Compound & Symmetry & Case & Theory & Remark & Result \\
\hline
β-Si3N4(0001) with 6.0 NH2 and 6.0 NH per nm² & - & band of the rock of CH3 bonded to N (mixed with the rock of CH3 bonded to C; the higher in wavenumber of 2 such; 3 modes per cell) at the reacting site after the step N-H* + Hf(NEtMe)4 → N-Hf(NEtMe)3* + HNEtMe, 1.5 nm² cell & r2SCAN+rVV10 & such values missed their lab check in r2SCAN+rVV10; the product may have lower forms & intensity-weighted band centre (harmonic) 1230 1/cm \\
SiO2(101) (α-cristobalite, 4.9 single silanols/nm²) & - & band of the umbrella of CH3 bonded to N (mixed with the antisymmetric deformation of CH3 bonded to Si; 2 modes per cell) at the reacting site after the step O-H* + SiMe2(NMe2)2 → O-SiMe2(NMe2)* + HNMe2, in-plane cell area of 1.6 nm² & rev-vdW-DF2 & such values missed their lab check in r2SCAN+rVV10; the product may have lower forms & intensity-weighted band centre (harmonic) 1415 1/cm \\
bare silicon (001) surface with a 2×1 reconstruction & - & band of the Si-Si stretch of SiH2 bonded to C and Si (mixed with the motion of the slab's own bonds; one mode per cell) at the reacting site after the step SiH3CH3(g) → SiH2CH3* + H* (at the two atoms of one dimer (bare Si and bare Si)), in-plane cell area of 2.4 nm² & rev-vdW-DF2 & the product may have lower forms & harmonic frequency ω 450 1/cm \\
Ge(100)-(2×1) with 0.5 ML OH and 0.5 ML H (one of each on every dimer, OH all on one side of the row) & - & band of the symmetric N-C stretch of CH3 bonded to N (mixed with the rock of CH3 bonded to N; 3 modes per cell) at the reacting site after the step O-H* + Hf(NMe2)4 → O-Hf(NMe2)3* + HNMe2, in-plane cell area of 1.3 nm² & r2SCAN+rVV10 & the product may have lower forms & intensity-weighted band centre (harmonic) 959 1/cm; harmonic frequency ω of the deuterated analog (D for H) 829 1/cm \\
hydroxylated bixbyite In2O3(111), with 3.4 bridging OH per nm² & - & band of the O-H stretch of OH bonded to two In (one mode per cell) at the reacting site before the step O-H* + SiMe3(NMe2) → O-SiMe3* + HNMe2, 1.8 nm² cell & r2SCAN+rVV10 & such values missed their lab check in r2SCAN+rVV10 & harmonic frequency ω 3801 1/cm; fundamental frequency in the Morse oscillator model 3614 1/cm; harmonic frequency ω of the deuterated analog (D for H) 2768 1/cm \\
m-hafnium oxide & - & nearest-neighbor N(O)–Sn(Hf) pair, charge +4, at a 3-fold site of O, C1 symmetry, local vibrational mode: the highest of 2 & RPBE at r2SCAN's lattice & its lab check passed, but had no case like this & harmonic frequency ω 1045 1/cm \\
GaN(10-10) with NH2 and H coadsorbed one per site on all first-layer Ga and N atoms respectively & - & band of the Ga-N stretch of NH2 bonded to Ga (mixed with the antisymmetric Ga-N stretch of NH bonded to three Ga; skeletal bend at NH bonded to three Ga; 6 modes per cell), in-plane cell area of 1.0 nm² & rev-vdW-DF2 & - & intensity-weighted band centre (harmonic) 593 1/cm \\
α-Al2O3 & R-3c & F on O's site next to interstitial H, charge 0, C1 symmetry, local vibrational mode: the highest of 3 & PBEsol at r2SCAN's lattice & - & harmonic mode frequency ω (80-site supercell, Brillouin zone sampled at one point) 1741 1/cm \\
gaseous PtOBr2⁻ & - & doublet, anion of: dibromooxoplatinum & ωB97X-D3(BJ) & - & harmonic vibrational frequency of mode 1 of 6 (ascending order) 71 1/cm; harmonic vibrational frequency of mode 2 of 6 (ascending order) 85 1/cm; harmonic vibrational frequency of mode 3 of 6 (ascending order) 132 1/cm; harmonic vibrational frequency of mode 4 of 6 (ascending order) 214 1/cm; harmonic vibrational frequency of mode 5 of 6 (ascending order) 249 1/cm; harmonic vibrational frequency of mode 6 of 6 (ascending order) 769 1/cm \\